When hexagonal ordered WSe0.5S1.5 [P-6m2, #187] is calculated with r2SCAN+rVV10, the percent change in lattice parameter a per 1% change in volume is 0.10 and the Δc/c_0 in percent at a ΔV/V_0 of 1% is 0.80.

We ran r2SCAN on tetragonal TaP (tantalum monophosphide) [I4_1md, #109] and found that its percent change in lattice parameter a per 1% change in volume is 0.28 and its Δc/c_0 in percent at a ΔV/V_0 of 1% is 0.44.

When KZnB3O6 [P-1] is calculated with r2SCAN, the percent change in lattice parameter a per 1% change in volume is 0.70, the per cent change in b-axis length for a unit-cell volume change of 1 per cent is -0.08 and the Δc/c_0 in percent at a ΔV/V_0 of 1% is 0.04.

We ran r2SCAN+rVV10 on tetragonal CdSb2 [I4_122, #98] and found that its percent change in lattice parameter a per 1% change in volume is 0.40 and its Δc/c_0 in percent at a ΔV/V_0 of 1% is 0.19.

When orthorhombic AgC6F5 ((pentafluorophenyl)silver(I)) [Cmcm, #63] is calculated with r2SCAN+rVV10, the percent change in lattice parameter a per 1% change in volume is 0.42, the per cent change in b-axis length for a unit-cell volume change of 1 per cent is 0.27 and the Δc/c_0 in percent at a ΔV/V_0 of 1% is 0.30.

When Pd3Si [Pnma] is calculated with r2SCAN, the percent change in lattice parameter a per 1% change in volume is 0.49, the per cent change in b-axis length for a unit-cell volume change of 1 per cent is 0.24 and the Δc/c_0 in percent at a ΔV/V_0 of 1% is 0.27.

When orthorhombic ZrMnSi [Pnma, #62] is calculated with r2SCAN, the percent change in lattice parameter a per 1% change in volume is 0.32, the per cent change in b-axis length for a unit-cell volume change of 1 per cent is 0.30 and the Δc/c_0 in percent at a ΔV/V_0 of 1% is 0.38.

When RuSn2 [I4/mcm] is calculated with r2SCAN, the percent change in lattice parameter a per 1% change in volume is 0.32 and the Δc/c_0 in percent at a ΔV/V_0 of 1% is 0.36.

We ran r2SCAN on orthorhombic Y4C5 [Pbam, #55] (remark: In frozen waves, with the same functional and other k-points, the mode nearest to the one at 155i cm⁻¹ lies at 142i, so that frequency is doubtful; In frozen waves, with the same functional and other k-points, the mode nearest to the one at 125i cm⁻¹ lies at 142i, so that frequency is doubtful) and found that its percent change in lattice parameter a per 1% change in volume is 0.37, its per cent change in b-axis length for a unit-cell volume change of 1 per cent is 0.26 and its Δc/c_0 in percent at a ΔV/V_0 of 1% is 0.37.

When orthorhombic InGaS3 [Cmc2_1, #36] is calculated with r2SCAN+rVV10, the percent change in lattice parameter a per 1% change in volume is 0.11, the per cent change in b-axis length for a unit-cell volume change of 1 per cent is 0.73 and the Δc/c_0 in percent at a ΔV/V_0 of 1% is 0.16.

We ran r2SCAN on tetragonal Ba4ZrTi3O12 [I4mm, #107] and found that its percent change in lattice parameter a per 1% change in volume is 0.24 and its Δc/c_0 in percent at a ΔV/V_0 of 1% is 0.52.

When omega-hafnium metal is calculated with r2SCAN, the percent change in lattice parameter a per 1% change in volume is 0.34 and the Δc/c_0 in percent at a ΔV/V_0 of 1% is 0.31.

When fresnoite-type Rb2V3O8 is calculated with r2SCAN+U, the percent change in lattice parameter a per 1% change in volume is 0.08 and the Δc/c_0 in percent at a ΔV/V_0 of 1% is 0.85.

When CsPt2Se3 [R-3m] is calculated with r2SCAN+rVV10, the percent change in lattice parameter a per 1% change in volume is 0.14 and the Δc/c_0 in percent at a ΔV/V_0 of 1% is 0.71.

When LuGaO3 [P63cm] is calculated with r2SCAN, the percent change in lattice parameter a per 1% change in volume is 0.41 and the Δc/c_0 in percent at a ΔV/V_0 of 1% is 0.18.

We ran r2SCAN on orthorhombic CuMnCrS4 [Imma, #74] and found that its percent change in lattice parameter a per 1% change in volume is 0.36, its per cent change in b-axis length for a unit-cell volume change of 1 per cent is 0.33 and its Δc/c_0 in percent at a ΔV/V_0 of 1% is 0.31.